DFT results

Q: What does SevenNet-0 (machine-learned potential) give for trigonal Ba3 Ga3 O14 Sb1 Si2 (P321)?
A: The enthalpy of formation is -2.50 eV/atom.

Q: What does HSE06 give for LaAg6Si2 (P4/mmm)?
A: The enthalpy of formation is -0.24 eV/atom.

Q: What does LDA give for orthorhombic Ir1 Mo1 Rh1 W1 (Pmmm)?
A: The enthalpy of formation is -0.27 eV/atom.

Task: estimate the r²SCAN+SOC result for Au4Ag3 (Immm) (remark: doubtful: it includes the strain energy of another functional's geometry).
Answer: enthalpy of formation -0.07 eV/atom

Task: estimate the GAM result for CsMnBr3 (Pm-3m) (remark: doubtful: it includes the strain energy of another functional's geometry).
Answer: enthalpy of formation -1.39 eV/atom

Task: estimate the LDA result for tetragonal B2 Ru1 W2 (P4/mbm) (remark: doubtful: it includes the strain energy of another functional's geometry).
Answer: enthalpy of formation -0.27 eV/atom

Task: estimate the HSE06 result for La2NiP (Pnma).
Answer: enthalpy of formation -1.01 eV/atom

Task: estimate the RPA@PBEsol result for tetragonal Al2 Mn1 (P4/mmm) (remark: doubtful: it includes the strain energy of another functional's geometry).
Answer: enthalpy of formation -0.19 eV/atom

Q: What does r2SCAN give for orthorhombic Ba5 S1 Se4 (Immm)?
A: The enthalpy of formation is -2.39 eV/atom.

Task: estimate the r2SCAN result for Nb3CrC2N2 (P3m1) (spins ferromagnetic) (remark: doubtful: it includes the strain energy of another functional's geometry).
Answer: enthalpy of formation -0.73 eV/atom

Task: estimate the HSE06 result for cubic Ge1 O3 Sn1 (Pm3̄m).
Answer: enthalpy of formation -0.96 eV/atom

Q: What does RPA@PBEsol give for orthorhombic B4 Cr1 V1 (Pmma) (remark: doubtful: it includes the strain energy of another functional's geometry)?
A: The enthalpy of formation is -0.51 eV/atom.

Task: estimate the BLYP result for Sr2Pt2SiGe5 (Amm2) (remark: doubtful: it includes the strain energy of another functional's geometry).
Answer: enthalpy of formation -0.53 eV/atom

Q: What does WC give for tetragonal Pb4 S2 Sn1 Te3 (I4mm) (remark: doubtful: it includes the strain energy of another functional's geometry)?
A: The enthalpy of formation is -0.43 eV/atom.

Q: What does SevenNet-l3i5 (machine-learned potential) give for trigonal As4 Ti1 Zr3 (P3m1)?
A: The enthalpy of formation is -1.08 eV/atom.

Task: estimate the TM result for B1 yttrium(III) nitride.
Answer: enthalpy of formation -1.84 eV/atom
In the lab, it shows a formation enthalpy of -71.5 kcal/mol (fcc, 298 K).

Q: What does PBEsol give for orthorhombic Co3 Ga2 Ge1 (Cmmm) (spins ferromagnetic)?
A: The enthalpy of formation is -0.28 eV/atom.

Task: estimate the LDA result for tetragonal Co1 Fe1 Ga2 Hf2 Ir2 (P4̄m2).
Answer: enthalpy of formation -0.67 eV/atom

Task: estimate the WC result for rhombohedral Ca1 Se1 Te1 Zn1 (R3m).
Answer: enthalpy of formation -0.85 eV/atom

Q: What does TM give for trigonal La1 Nb1 O6 Ti1 (P3̄1c)?
A: The enthalpy of formation is -3.18 eV/atom.

Task: estimate the TM result for rhombohedral Hg2 Pb3 S5 (R3m) (remark: doubtful: it includes the strain energy of another functional's geometry).
Answer: enthalpy of formation -0.38 eV/atom

Q: What does r²SCAN+rVV10 give for orthorhombic Co1 Pt1 Ru5 Ta5 (Imm2)?
A: The enthalpy of formation is -0.37 eV/atom.

Task: estimate the SevenNet-l3i5 (machine-learned potential) result for tetragonal Ag8 Zr1 (I4/mmm).
Answer: enthalpy of formation 0.02 eV/atom

Task: estimate the SevenNet-l3i5 (machine-learned potential) result for tetragonal Ge1 Ir6 Sn1 (P4₂/mcm) (remark: doubtful: it relaxed to a cell whose proportions differ from the given one's by over 8%).
Answer: enthalpy of formation -0.03 eV/atom